Computed values

Within r²SCAN, orthorhombic MnCo6Al5 (Cmmm) is found to have a density ρ of 6.60 g/cc, a ΔE vs. competing phases of 17 meV atom⁻¹, a cohesion energy of 4.58 eV/atom and a Fermi-level density of states of 0.37 per eV per atom.
rhombohedral Mg3HfCu8 (R3m) was studied in r²SCAN, where its density ρ equals 7.47 g/cc, its ΔE vs. competing phases equals 3 meV atom⁻¹, its cohesion energy equals 3.69 eV/atom and its Fermi-level density of states equals 0.49 per eV per atom.